Calculated properties

* amorphous SiO2 with 1.4 × 10¹⁴ free OH groups/cm², etch step (*O)2Si(OH)2 + H2O(g) + H2O(g) → (*O)Si(OH)3 + *OH + H2O(g) (H2O breaking the Si-O back bond, with a second H2O as the proton's relay; once the site has reacted with 1 H2O), at the silicon atom originally bound to oxygen at 1.61, 1.62, 1.63 and 1.63 Å, with the 1.63 Å bond being cleaved, 1.45 nm² slab model: RPBE//r2SCAN+rVV10 (remark: not checked against measurements; one patch of a glass that a learned potential made; one site of one small amorphous model; the surface is metastable, as it has a lower form) combined adsorption energy E_ads of both molecules in the pre-reaction complex (negative if favourable) -0.07 eV, ΔE_rxn with reactants and products at infinite separation 0.25 eV, rxn energy (sep. reactants → sep. products, best site found) -0.40 eV, E(adsorbed products) − E(separated reactants) 0.14 eV
* As-dimer-terminated (2×2)-GaAs(100) with a single H on every dimer, etch step *Ga + *AsH + HF(g) + NH3(g) → *Ga-F + *AsH-H + NH3(g) (HF splitting its H-F bond over Ga and AsH, with NH3 as the proton's relay), cell area 1.28 nm²: rev-vdW-DF2//r2SCAN+rVV10 (remark: not checked against measurements) combined adsorption energy of the two reactant molecules before reaction (negative = exothermic) -1.02 eV, ΔE (separated reactants → separated products) -0.27 eV, reaction energy to the adsorbed products, referenced to the separated reactants, excluding desorption -0.50 eV, E_des(product) 0.22 eV
* β-Si3N4(0001) with 6.0 NH2 and 6.0 NH per nm², etch step (*N)2(*NH)TiF + HF(g) + H2O(g) → (*N)2TiF2···*NH2 + H2O(g) (HF adding across the Ti-N back bond (to *NH), with H2O as the proton's relay; Ti in place of the reacting Si atom), 1.50 nm² cell: r2SCAN+rVV10 (remark: not checked against measurements) combined adsorption energy E_ads of both molecules in the pre-reaction complex (negative if favourable) -1.53 eV
* (100)-oriented germanium (2×1 surface, 1 OH + 1 H on each dimer, all OH on one side of the dimer row), etch step (*Ge)2(*GeH)Ge(OH) + HF(g) + H2O(g) → (*Ge)(*GeH)GeF(OH) + *GeH + H2O(g) (HF breaking the Ge-Ge back bond, with H2O as the proton's relay), at the Ge coordinated before reaction to one O (1.80 Å) and three Ge (2.44, 2.45, 2.52 Å), the 2.44 Å bond breaking, 1.28 nm² cell: RPBE//r2SCAN+rVV10 (remark: not checked against measurements) combined adsorption energy E_ads of both molecules in the pre-reaction complex (negative if favourable) -0.77 eV, ΔE_rxn with reactants and products at infinite separation 0.34 eV, rxn energy (sep. reactants → sep. products, best site found) 0.31 eV, E(adsorbed products) − E(separated reactants) 0.21 eV, E_des of the gaseous product 0.13 eV
* GaN(0001), with NH2 on three in four of the top Ga atoms and NH3 on the rest, etch step *Ga + *NH2 + HF(g) + NH3(g) → *Ga-F + NH3(g) + NH3(g) (HF turning NH2 into NH3, with NH3 as the proton's relay), 1.05 nm² cell: ωB97M-V//r2SCAN+rVV10 (remark: not checked against measurements; the polar slab has an unscreened field) combined adsorption energy of the two reactant molecules before reaction (negative = exothermic) -0.99 eV, ΔE (separated reactants → separated products) -1.24 eV, most favorable ΔE_r among the sites examined, with reactants and products both at infinite separation -1.24 eV, reaction energy to the adsorbed products, referenced to the separated reactants, excluding desorption -0.41 eV
* amorphous Si2N2O with 1.7 NH2, 3.4 OH and 3.4 NH per nm², etch step (*N)(*O)2SiF + HF(g) + HF(g) → (*N)(*O)SiF2 + *OH + HF(g) (HF breaking the Si-O back bond, with a second HF as the proton's relay), at the Si that starts bonded to F at 1.59, O at 1.62, O at 1.62 and N at 1.70 Å, whose 1.62 Å bond breaks, 1.18 nm² cell: RPBE//r2SCAN+rVV10 (remark: not checked against measurements; one patch of a glass that a learned potential made; one site of one small amorphous model; the surface is metastable, as it has a lower form) combined adsorption energy E_ads of both molecules in the pre-reaction complex (negative if favourable) -0.85 eV
* dimer-reconstructed (100) face of Si0.5Ge0.5 with OH bound to each dimer's silicon atom and H to its germanium partner, alternating sides along the row, etch step (*Ge)(*GeH)(*Si)Si(OH) + HF(g) + HF(g) → (*Ge)(*Si)SiF(OH) + *GeH2 + HF(g) (HF breaking the Si-Ge dimer bond, with a second HF as the proton's relay), scission of the 2.46 Å bond at the Si center initially coordinated by one O (1.66 Å), one Si (2.36 Å) and two Ge (2.40, 2.46 Å), 1.22 nm² cell: HSE06-D3(BJ)//r2SCAN+rVV10 with a ωB97M-V cluster correction (remark: not checked against measurements; one random arrangement of the alloy) combined adsorption energy E_ads of both molecules in the pre-reaction complex (negative if favourable) -1.31 eV